{"formula": "CH3CH2CH3/RhAl(110) with mixed Al/Rh termination", "xc": "RPBE//rev-vdW-DF2", "remark": "the same calculation in rev-vdW-DF2 missed its lab check", "adsorption energy ΔE_ads (exothermic negative) [eV]": 0.19, "formation energy relative to CH4(g) and H2(g) [eV]": 1.79}
{"formula": "BCl3 on the chlorinated (-111) surface of monoclinic HfO2, carrying 2.3 terminal and 6.9 bridging Cl per nm²", "case": "coverage 0.76 × 10¹⁴ cm⁻², molecular state", "xc": "rev-vdW-DF2//r2SCAN+rVV10", "remark": "not checked against measurements", "adsorbate binding energy E_b (more negative = stronger binding) [eV]": -0.31}
{"formula": "ZrCp2Me2 adsorbed on α-cristobalite SiO2(101) with 4.9 single silanols per nm²", "case": "coverage 0.61 per nm², intact", "xc": "RPBE-D3//r2SCAN+rVV10", "remark": "the same calculation in r2SCAN+rVV10 missed its lab check", "adsorbate binding energy E_b (more negative = stronger binding) [eV]": -0.75}
{"formula": "ClF3 adsorbed on amorphous Si3N4 with 4.3 NH2 and 4.3 NH per nm²", "case": "coverage 0.86 per nm², intact", "xc": "ωB97M-V//r2SCAN+rVV10", "remark": "not checked against measurements; one small patch, and a learned potential made the glass; the surface is metastable, as it has a lower form; at best metastable, as a reacted form is lower in r2SCAN+rVV10", "adsorbate binding energy E_b (more negative = stronger binding) [eV]": -0.97}
{"formula": "adsorbed Al(N(CH3)2)2Br on the Al–Sc-terminated (111) surface of Al3Sc", "xc": "r2SCAN+rVV10//rev-vdW-DF2", "remark": "the same calculation in rev-vdW-DF2 missed its lab check", "adsorption energy ΔE_ads (exothermic negative) [eV]": -2.25, "formation energy w.r.t. Al(s) + HBr(g) + CH4(g) + NH3(g) + H2(g) [eV]": 0.38}
{"formula": "atomic F adsorbed on fluorinated rutile GeO2(110), with 5.6 terminal F and 5.6 bridging F per nm²", "case": "adsorbate surface density 0.93 × 10¹⁸ m⁻²", "xc": "ωB97M-V//r2SCAN+rVV10", "remark": "not checked against measurements; depends on the slab's thickness", "adsorbate binding energy E_b (more negative = stronger binding) [eV]": -0.09, "energy of adsorption from half an isolated F2 molecule [eV]": 0.73}
{"formula": "N2H4 adsorbed on Mo(110) precovered with 5.3 Br per nm²", "case": "1.12 nm² cell", "xc": "optB88-vdW//rev-vdW-DF2", "remark": "the same calculation in rev-vdW-DF2 missed its lab check on clean surfaces; the layer rearranges into a higher form than its reference, and a lower one may exist", "adsorption energy ΔE_ads (exothermic negative) [eV]": -1.40, "change in adsorbate binding energy from the clean surface (positive = weakened, negative = strengthened) [eV]": 0.32}
{"formula": "OH adsorbed on θ-TaN(0001), with a full layer of NH in the places of the next N", "case": "coverage 1.12 per nm², intact", "xc": "rev-vdW-DF2", "remark": "not checked against measurements; an idealized termination; at best metastable, as a reacted form is lower in r2SCAN+rVV10; a bond of the surface opens", "adsorbate binding energy E_b (more negative = stronger binding) [eV]": -2.19}
{"formula": "Br2 on the bare (101) surface of anatase TiO2", "case": "coverage 0.86 × 10¹⁴ cm⁻², molecular state", "xc": "RPBE-D3//r2SCAN+rVV10", "remark": "not checked against measurements", "adsorbate binding energy E_b (more negative = stronger binding) [eV]": -0.42}
{"formula": "SiHCl3/CoSi2(110) with mixed Co/Si termination", "xc": "r2SCAN+rVV10//rev-vdW-DF2", "remark": "the same calculation in rev-vdW-DF2 missed its lab check; some starts fell apart, so it may be short-lived", "adsorption energy ΔE_ads (exothermic negative) [eV]": -0.48, "energy of formation from HCl(g), SiH4(g) and H2(g) [eV]": -3.01}
{"formula": "B2H6 adsorbed on the fluorinated α-Al2O3(0001) surface with a bridging F density of 15.3 nm⁻²", "case": "coverage 0.73 × 10¹⁴ cm⁻², molecular state", "xc": "rev-vdW-DF2//r2SCAN+rVV10", "remark": "not checked against measurements", "adsorbate binding energy E_b (more negative = stronger binding) [eV]": -0.20}
{"formula": "Si(100)-(2×1) with one F on each dimer atom and adsorbed H2O", "case": "coverage 0.85 × 10¹⁴ cm⁻², molecular state", "xc": "RPA+rSE@PBEsol//r2SCAN+rVV10", "remark": "not checked against measurements", "adsorbate binding energy E_b (more negative = stronger binding) [eV]": -0.58}
{"formula": "HN(CH3)2 adsorbed on the Ru(10-11) surface", "xc": "r2SCAN+rVV10//rev-vdW-DF2", "remark": "the same calculation in rev-vdW-DF2 missed its lab check", "adsorption energy ΔE_ads (exothermic negative) [eV]": -1.69, "energy of formation from CH4(g), NH3(g) and H2(g) [eV]": 0.43}
{"formula": "F/m-ZrO2(-111), hydroxylated, 4.5 bridging OH nm⁻²", "case": "adsorbate surface density 0.75 × 10¹⁸ m⁻²", "xc": "HSE06-D3//r2SCAN+rVV10", "remark": "not checked against measurements; a bond of the surface opens", "adsorbate binding energy E_b (more negative = stronger binding) [eV]": -2.74, "energy of adsorption from half an isolated F2 molecule [eV]": -1.97}
{"formula": "Hf(MeCp)2Me(OMe) adsorbed on bare Cu2O(111)", "case": "coverage 0.81 × 10¹⁴ cm⁻², molecular state", "xc": "rev-vdW-DF2//r2SCAN+rVV10", "remark": "not checked against measurements; at best metastable, as a reacted form is lower in r2SCAN+rVV10", "adsorbate binding energy E_b (more negative = stronger binding) [eV]": -1.59}
{"formula": "Rh(111) with adsorbed H2S and no other surface species or termination layer", "case": "coverage 1.01 × 10¹⁴ cm⁻², molecular state", "xc": "vdW-DF2", "remark": "the same calculation in r2SCAN+rVV10 missed its lab check; at best metastable, as a reacted form is lower in r2SCAN+rVV10", "adsorbate binding energy E_b (more negative = stronger binding) [eV]": -0.38}